SOGGA predicts that C54 TiGe2 (space group Fddd) has a DOS near EF (about ±0.2 eV) of 0.359 states/eV per atom.
DFT-r2SCAN gives CdCu₂ZnO₄ (space group P-42m, tetragonal) a shear modulus (VRH average) of 41.13 GPa, a modulus of elasticity (Hill average) of 111.3 GPa, a largest normal-mode wavenumber at the simulation cell's Brillouin-zone center of 569.4 cm⁻¹, a largest local magnetic moment (spin contribution) of 0.653 Bohr magnetons, a ν (Hill average) of 0.353 and a vL (polycrystal) of 5.224 km/s.